First-principles data

When ClLaTe in Pnma is calculated with r²SCAN+rVV10, the mass density is 5.92 g/cm³, the energy above the convex hull of competing phases is -28 meV/atom and the energy of cohesion is 5.05 eV per atom.